Simulation summary

Within r²SCAN, Ge2Mg6Si [#71] is found to have a G of 50.1 GPa, a Young's modulus E of 116 GPa, a Poisson's ratio σ of 0.16, a density of 2.75 g cm⁻³, a bulk modulus −V(∂P/∂V) of 56.6 GPa and a Ranganathan–Ostoja-Starzewski anisotropy index of 0.00.
Al8La3Zr [#160] was studied in r²SCAN, where its mean atomic volume equals 21 Å³/atom.
Ge6PtYb2 [#38] was studied in r²SCAN, where its mean atomic volume equals 20 Å³/atom.
Within r²SCAN, CeS4Th [#123] is found to have an occupation n_5d per Ce atom of 2.0, an occupation n_4f per Ce atom of 1.1, a barycentre of the filled part of the Ce 4f band referenced to the valence band edge Ev of -0.84 eV, an occupation n_6d per Th atom of 2.2, an occupation n_5f per Th atom of 0.7 and a barycentre of the filled part of the Th 5f band referenced to the valence band edge Ev of -1.31 eV.